First-principles data

Formula & System & Theory & Remark & F 1s binding-energy shift excluding final-state relaxation, relative to F bound to S in gaseous SF6 [eV] \\
\hline
clean (110) surface of GaAs & F atom (in F3S, which has no bond to the surface; bonded to S; F-S 1.53 Å) of reacted SF6 (split into F3S (with no bond to the surface) and 3 × F (on Ga)), θ = 0.74 nm⁻² & r2SCAN ΔSCF on r2SCAN+rVV10 geometries & not checked against measurements; other products may be lower & 1.33 \\